| Compound | Space group | Functional | Result |
|---|---|---|---|
| Pd2Sr3As4 | C2/m, monoclinic | DFT-r2SCAN | ρλ along the worst axis 66.5 ×10⁻¹⁶ Ω m² |
| U3Sr2S8 | C2/m, monoclinic | DFT-HSE06 | theoretical direct band gap 2.08 eV |
| Os2BaO8 | C2/m, monoclinic | r²SCAN+rVV10 | me* at 20° from [101] 1.6 m0; electron m* at 22° relative to the c axis 2.6 m0; electron effective mass along the b axis 7.2 m0 |
| GaMo5Ta6 | Immm, orthorhombic | DFT-r2SCAN | Ga 4p orbital occupancy per atom 2.5; band center ε_4p − EF of occupied Ga states -3.24 eV |
| Ta4AgS8 | P6_3/mmc, hexagonal | DFT-r2SCAN | ΔHf -1.1 eV/atom |
| Ba2SbI | R-3m | r²SCAN+rVV10 | ΔE(VB1–VB2) 0.00 eV |
| RuCeGeSi | P2_1/m, monoclinic | DFT-r2SCAN | ΔHf -0.9 eV/atom |
| AlNa2KO3 | Pnma, orthorhombic | r²SCAN shifted to the HSE06 gap | a-axis refractive index at 589 nm 1.60; refractive index nb at 589 nm 1.61; c-axis refractive index at 589 nm 1.61 |
| GaNi9Cr2 | P4/mmm, tetragonal | DFT-r2SCAN | average Bader charge of Cr 0.85 e; average Bader charge of Ni -0.24 e; average Bader charge of Ga 0.44 e |
| Ba2MgIrO6 | Fm-3m | DFT-HSE06 | theoretical direct band gap 1.76 eV |
| C8H7NO6 | P21/m | r²SCAN+rVV10 | conduction-band density-of-states effective mass 2.8 m0; effective density of states in the conduction band at 300 K 1.2e+20 per cm³; energy of the next conduction band above the lowest one 0.09 eV; hole effective mass mh* 43 m0; valence-band density-of-states effective mass 25 m0; VB effective density of states at 300 K 3.1e+21 per cm³ |
| InCuRhTi | F-43m, cubic | DFT-r2SCAN | average Bader charge of Ti 1.43 e; average Bader charge of Rh -1.31 e; average Bader charge of Cu -0.38 e; average Bader charge of In 0.27 e |
| K2GeP2 | Ibam, orthorhombic | r²SCAN+rVV10 shifted to the HSE06 gap | a-axis refractive index at 589 nm 2.43; refractive index nb at 589 nm 2.55; c-axis refractive index at 589 nm 2.93 |
| CdTeBr6 | C2/m | r²SCAN+rVV10 | shortest Te–Br bond length 2.68 angstrom; shortest Cd–Br bond length 2.74 angstrom |
| Bi2Ba2KO7 | I4mm, tetragonal | DFT-r2SCAN | theoretical Eg (with SOC) 0.00 eV |
| Pd6La2B | P-3m1, trigonal | DFT-r2SCAN | La-5d N(EF) per eV per La atom 0.28; La-4f N(EF) per eV per La atom 0.029; Pd-4d N(EF) per eV per Pd atom 0.090; B-2p N(EF) per eV per B atom 0.27 |
| Co10Mn4CrGe5 | R-3m, rhombohedral | DFT-r2SCAN | atomic volume 11 Å³/atom |
| U2BaNa2S7 | I4/mmm, tetragonal | r²SCAN+rVV10 | electron effective mass 7.60 m0 |
| SnMnAg2Te4 | I-42m, tetragonal | r²SCAN+rVV10 | electron effective mass 0.16 m0 |
| PtCuF6 | P-1, triclinic | DFT-r2SCAN | hole effective mass at 17° from the normal to the bc plane 24 m0; effective mass of holes at 14° to the b-axis 36 m0 |
| Ho6Mn23 | Fm-3m | DFT-r2SCAN | number of electrons outside the atoms per formula unit 0.13 |
| ZnWN2 | P63/mmc | DFT-r2SCAN | ΔE(VB1–VB2) 1.14 eV |
| IrYO4 | P2_1/c, monoclinic | DFT-r2SCAN | largest sphere-integrated spin magnetisation 0.71 μ_B; ΔE (lowest non-altermagnetic order minus lowest altermagnetic order) -67 meV per magnetic atom |
| ScMg2Al | Cmcm | DFT-r2SCAN | Sc-3d N(EF) per eV per Sc atom 1.28; Al-3p N(EF) per eV per Al atom 0.36 |
| Rb2CuMnSe4 | Fddd | r²SCAN+rVV10 shifted to the HSE06 gap | a-axis refractive index at 589 nm 2.80; refractive index nb at 589 nm 2.35; c-axis refractive index at 589 nm 1.99 |
| SiH3I | P2_1/c, monoclinic | r²SCAN+rVV10 | mean Si Bader volume 7.2 Å³; mean H Bader volume 12.6 Å³; mean I Bader volume 49.9 Å³ |
| C4H20MnN2O10S2 | P-1, triclinic | r²SCAN+U+rVV10 | C 2p orbital occupancy per atom 2.8; occupied C 2p band centre relative to the VBM -6.40 eV; O 2p orbital occupancy per atom 5.0; occupied O 2p band centre relative to the VBM -4.21 eV; S 3p orbital occupancy per atom 2.1; occupied S 3p band centre relative to the VBM -5.41 eV |
| Au2PdBa4 | C2/m, monoclinic | DFT-r2SCAN | average Bader charge of Ba 1.08 e; average Bader charge of Pd -1.54 e; average Bader charge of Au -1.39 e |
| C5H4MgN2O5 | P2_1, monoclinic | r²SCAN+rVV10 | ΔHf -0.9 eV/atom |
| Nb2TiZnO8 | P2, monoclinic | DFT-HSE06 | theoretical direct band gap 4.20 eV; theoretical Eg (with SOC) 4.13 eV |
| Tl4GeCl6 | Cc, monoclinic | r²SCAN+rVV10 | Cl 3p orbital occupancy per atom 5.4; occupied Cl 3p band centre relative to the VBM -1.96 eV |
| EuCaAsCl | R3m, rhombohedral | DFT-HSE06 | theoretical direct band gap 1.43 eV |